Ir3B2 (Fdd2), dilute Au solute by DFT (r2SCAN) => heat of solution of Au on Ir's site 0.98 eV, heat of solution of Au on Ir's site at saturation 0.98 eV, change of volume by one atom of Au on Ir's site 2.5 Å³